Calculated properties

1. Ge(110):H, reaction SiHCl3(g) + H* → SiHCl2* + HCl(g) (exchange with a surface group; the two bonds swap partners) at a surface Ge atom, surface supercell of 1.36 nm²: HSE06-D3(BJ)//r2SCAN+rVV10 (remark: not checked against measurements) E_ads of the unreacted molecule (negative = bound) -0.39 eV, energy of reaction between isolated reactants and isolated products 0.39 eV, reaction energy from separated reactants to adsorbed products, before desorption 0.14 eV, desorption energy of the volatile product 0.25 eV
2. elementary step *Ir(CH₃C(O)CC(CH₃)O)(acac) → *Ir(acac) + *CH₃C(O)CC(CH₃)O over Ir(111), acac: acetylacetonate: harmonic transition-state theory on r2SCAN+rVV10//rev-vdW-DF2 (remark: the same calculation in rev-vdW-DF2 missed its lab check on barriers) log10 of the forward rate constant in s⁻¹ at 200 °C 4.0, log10 of the forward rate constant in s⁻¹ at 300 °C 5.8, log10 of the forward rate constant in s⁻¹ at 400 °C 7.1, log10 kb (s⁻¹ per site, unit coverages) at 300 °C 6.0
3. gaseous Ti(SH)3⁻, triplet, anion of: tris(sulfanyl)titanium: ωB97M-V//ωB97X-D3(BJ) (remark: the singlet is spin-contaminated, so the true gap is probably about twice this) ΔE_elec(singlet − triplet) 0.29 eV
4. O-deficient site (V_O) with 2 H added, close to the a-Al₂O₃/a-InGaZn₄O₇ interface, in the amorphous InGaZn₄O₇, 0.2 Å away from interface 2: r²SCAN (remark: one site in one model; a lower structure may be missing; the passivant doesn't stay bonded at the defect; includes a wider rearrangement of the stack; not checked against measurements) DFT reaction energy of passivation against H₂ molecules, EF at mid-gap in amorphous InGaZn₄O₇ (negative values exothermic) -2.51 eV
5. bare Al(111) slab, Cl atom (bonded to Al of the surface) of adsorbed atomic Cl, coverage 0.91 × 10¹⁴ cm⁻²: r2SCAN on r2SCAN+rVV10 geometries ground-state Bader charge of Cl -0.83 e, Bader charge on core-ionised Cl, counting the hole's positive charge -0.10 e, Bader electrons gained by the adsorbate upon core-hole creation (overestimates the charge transfer) 0.27
6. Cl-atom loss on electron ionization of gaseous IrHCl₂ (products: IrHCl⁺ + Cl + 2 e⁻): PBE0-D3(BJ)//ωB97X-D3(BJ) (remark: not checked against measurements) 0 K thermochemical threshold energy 12.83 eV
7. otherwise bare β2(2×4)-reconstructed GaAs(001) surface, reaction Ga(CH3)2* → GaCH3* + CH3* (decomposition of an adsorbed fragment; the group's CH3 moves to a surface Ga atom that is two bonds from its site, and its Ga atom bonds to a surface As atom that is bonded to its site) at a threefold atom at the trench's edge and the dimer atom that it bears (Ga-CH3 and As-Ga(CH3)2), surface supercell of 2.55 nm²: r2SCAN+rVV10 (remark: not checked against measurements; the surface rearranged as it relaxed) reaction energy (ΔE_rxn) 0.34 eV, ΔEr to the product at the lowest-energy site found -0.20 eV
8. α-quartz SiO₂ [P3₂21], substitutional P on the O site (P_O), charge 0, spin 1/2, about C1 symmetry, nucleus: O with 2 Si at 1.61 to 1.62 Å, 3.01 Å from the atom with the most spin: HSE06 isotropic ¹⁷O HFCC -7.76 MHz, anisotropic part b of the ¹⁷O hyperfine interaction (A∥ = a_iso + 2b) -3.10 MHz, ¹⁷O NQCC -5.02 MHz, nuclear quadrupole coupling asymmetry η 0.26, site spin magnetisation (Voronoi-cell integration) 0.021 electrons, s-projected spin magnetization within the atom's PAW sphere 0.001 electrons
9. Co(tmeda) adsorbed on Si-terminated CoSi2(111) precovered with 2.7 Co per nm², 1.12 nm² cell, tmeda: tetramethylethylenediamine: optB88-vdW//rev-vdW-DF2 (remark: the same calculation in rev-vdW-DF2 missed its lab check on clean surfaces) formation energy ΔEf with respect to solid cobalt and gaseous CH₄, NH₃ and H₂ 3.39 eV, adsorption energy penalty vs. the clean surface (positive = weaker binding) -0.26 eV
10. reaction of the F⁻ anion with the silicon nitride model compound Si(NHSiH₃)₂(OH)-NHSiH₃ to break the Si–N bond under aqueous conditions, 3 additional explicit water molecules, 1 M etchant, associative mechanism: ωB97M-V/SMD//B3LYP-D4 (remark: this method missed its lab check) Gibbs free energy of the reactant complex relative to the separated reactants at 25 °C 25.1 kJ/mol, Gibbs free energy of the first transition state (Si-F bond formation) relative to the separated reactants at 25 °C 46.7 kJ/mol, ΔG(INT1, adduct) at 25 °C relative to separated reactants 26.9 kJ/mol, G_rel of intermediate 2 (adduct, 25 °C, reference: reactants at infinite separation) 65.1 kJ/mol, Gibbs free energy change from the separated reactants to the product complex at 25 °C 6.7 kJ/mol
11. clean TiN (100) facet, reaction SiMe2(nBu)(NMe2) → C8H20NSi* + H* (by C-H scission, with the H going to the surface's N; SiMe2(nBu)(NMe2) = butyl(dimethylamino)dimethylsilane), 1.16 nm² supercell, gas pressure 10 Pa: transition-state theory on rev-vdW-DF2//r2SCAN+rVV10 (remark: this method missed its lab check on sticking probabilities; crowded by its periodic images; with estimated vibrations) lg(k/s⁻¹) for the reaction starting from the adsorbed state, 250 °C 2.6
12. reaction 3 RhCl(PF3)2(g) + 11/2 SiH4(g) → Rh3Si4(s) + 6 PF3(g) + 3/2 SiCl2(g) + 11 H2(g): ωB97M(2) with measured sublimation enthalpies and rev-vdW-DF2's formation energy of the solid (remark: the same calculation in ωB97M-V missed its lab check) reaction enthalpy at 298 K -6.30 eV
13. the gas-phase ion-pair formation e⁻ + ZnCpCl → ZnCp⁺ + Cl⁻ + e⁻: ωB97M-V//ωB97X-D3(BJ) (remark: not checked against measurements) 0 K thermochemical threshold energy 8.28 eV
14. B-for-S substitution in a freestanding 1T-phase HfS₂ monolayer: HSE06 (remark: depends on the cell's size; such values missed their lab check) transition level ε(2−/0) measured from the VBM 2.19 eV, transition level ε(2−/0) measured down from the CBM -0.01 eV, (0/-2) transition level referenced to vacuum -4.86 eV
15. GaN, Mn-H pair (Mn_Ga–Hᵢ), charge 0, C3v symmetry, local vibrational mode: the 2nd highest of 3, a bend or wag of H across its bond to N, 2-fold degenerate: RPBE at r2SCAN's lattice (remark: may lie within the host's longitudinal optical band) harmonic frequency ω 746 1/cm
16. the gas-phase reaction Si(NCO)4 → Si(NCO)3 + NCO: CCSD(T)//PBE0-D3(BJ) (remark: not checked against measurements) bond dissociation enthalpy at 298 K 517.1 kJ/mol